Simulation summary

crystal; space group; method; net spin moment [μ_B/atom]
Ba4OF6; P42/nmc; HSE06 hybrid DFT; 0.0
stannite Cu2ZnGeS4; I-42m; r2SCAN meta-GGA; 0.0
La2Pd2Sn; C2/c; r2SCAN meta-GGA; 0.0
Fe2Al3Si3; P21/c; r2SCAN meta-GGA; 0.0